Computed values

* CH2CH2I* on CH2CHCH2-precovered Mo(110), 2.7 CH2CHCH2 nm⁻², 1.12 nm² cell: RPBE//rev-vdW-DF2 (remark: the same calculation in rev-vdW-DF2 missed its lab check on clean surfaces; an adsorbed state may be short-lived) change in adsorption energy relative to the clean surface (positive = weaker binding) 0.21 eV